DFT results

gaseous VO(OH)3, name: trihydroxooxovanadium by ωB97M-V//ωB97X-D3(BJ) (remark: not checked against measurements) → ionization energy without geometry relaxation 11.55 eV, adiabatic ionisation energy 11.05 eV
InGaZnO4 in P2/m, Al on Ga's site next to a vacancy of O, Ga and Zn ordered in rows, charge 0, on the O site with 2 Ga at 1.88 to 2.15 Å and 2 Zn at 1.97 Å, atom: Al with 4 O at 1.76 to 1.78 Å, part of the defect by PBEsol ΔSCF on r2SCAN geometries (remark: such values missed their lab check, which had only other elements) → Al 2p BE shift referenced to the aluminum-on-gallium defect with charge 0 -0.14 eV